Mg3AlB8 [P6/mmm], neutral Mg-on-Al antisite, 48-atom cell
functional: DFT (r2SCAN)
average displacement of first-nearest-neighbor atoms away from the defect site: 0.026 angstrom
largest atomic shift in the host crystal: 0.041 angstrom

WTiC2 [Pmm2], neutral Ti-on-W antisite, 32-atom cell
functional: DFT (r2SCAN)
average displacement of first-nearest-neighbor atoms away from the defect site: 0.040 angstrom
largest atomic shift in the host crystal: 0.073 angstrom

Y5ZrSb6 [C2/m], neutral Y vacancy (site 1 of 3), 36-atom cell
functional: DFT (r2SCAN)
average displacement of first-nearest-neighbor atoms away from the defect site: -0.029 angstrom
largest atomic shift in the host crystal: 0.072 angstrom

Ba4SrIn6 [P-6m2], neutral In vacancy (10-fold site), 33-atom cell
functional: DFT (r2SCAN)
average displacement of first-nearest-neighbor atoms away from the defect site: -0.004 angstrom
largest atomic shift in the host crystal: 0.152 angstrom

HgZn5S6 [P3m1], neutral Zn vacancy (site 3 of 5), 36-atom cell
functional: DFT (r2SCAN)
average displacement of first-nearest-neighbor atoms away from the defect site: -0.004 angstrom
largest atomic shift in the host crystal: 0.098 angstrom

orthorhombic Ba4GaO [No. 31], neutral oxygen monovacancy (V_{O}), 24-atom host supercell
functional: DFT (r2SCAN)
average displacement of first-nearest-neighbor atoms away from the defect site: 0.271 angstrom
largest atomic shift in the host crystal: 0.373 angstrom

tetragonal MnPt4PdAs [No. 123], neutral palladium monovacancy (V_{Pd}), 28-atom host supercell
functional: DFT (r2SCAN)
average displacement of first-nearest-neighbor atoms away from the defect site: -0.042 angstrom
largest atomic shift in the host crystal: 0.065 angstrom

Ti3Ta4SiC4 [P3m1], neutral Si-on-C antisite (site 2 of 4), 48-atom cell
functional: DFT (r2SCAN)
average displacement of first-nearest-neighbor atoms away from the defect site: 0.150 angstrom
largest atomic shift in the host crystal: 0.160 angstrom

Zr5Zn2Sn [Fmmm], neutral Zr vacancy (11-fold site), 32-atom cell
functional: DFT (PBEsol)
average displacement of first-nearest-neighbor atoms away from the defect site: -0.052 angstrom
largest atomic shift in the host crystal: 0.246 angstrom

TiCoPdGa [I-4m2], neutral Co-on-Pd antisite, 32-atom cell
functional: DFT (r2SCAN)
average displacement of first-nearest-neighbor atoms away from the defect site: -0.056 angstrom
largest atomic shift in the host crystal: 0.095 angstrom

rhombohedral K3Cu3As2 [No. 166], neutral antisite copper on the arsenic sublattice (Cu_{As}), 32-atom host supercell
functional: DFT (r2SCAN)
average displacement of first-nearest-neighbor atoms away from the defect site: 0.077 angstrom
largest atomic shift in the host crystal: 0.468 angstrom

rhombohedral Pb4S3Se [No. 166], neutral antisite selenium on the sulfur sublattice (Se_{S}) (site 2 of 2), 32-atom host supercell
functional: DFT (r2SCAN)
average displacement of first-nearest-neighbor atoms away from the defect site: 0.049 angstrom
largest atomic shift in the host crystal: 0.050 angstrom

monoclinic La2Ni [No. 12], neutral nickel monovacancy (V_{Ni}), 30-atom host supercell
functional: DFT (PBEsol)
average displacement of first-nearest-neighbor atoms away from the defect site: -0.023 angstrom
largest atomic shift in the host crystal: 0.165 angstrom

orthorhombic Ga4P3As [No. 17], neutral phosphorus monovacancy (V_{P}) (site 1 of 3), 32-atom host supercell
functional: DFT (r2SCAN)
average displacement of first-nearest-neighbor atoms away from the defect site: -0.159 angstrom
largest atomic shift in the host crystal: 0.259 angstrom

rhombohedral InGa4P5 [No. 160], neutral phosphorus monovacancy (V_{P}) (site 5 of 5), 30-atom host supercell
functional: DFT (PBEsol)
average displacement of first-nearest-neighbor atoms away from the defect site: -0.188 angstrom
largest atomic shift in the host crystal: 0.787 angstrom

tetragonal SrPtAl6 [No. 123], neutral antisite platinum on the aluminum sublattice (Pt_{Al}) (5-fold site), 32-atom host supercell
functional: DFT (r2SCAN)
average displacement of first-nearest-neighbor atoms away from the defect site: -0.117 angstrom
largest atomic shift in the host crystal: 0.133 angstrom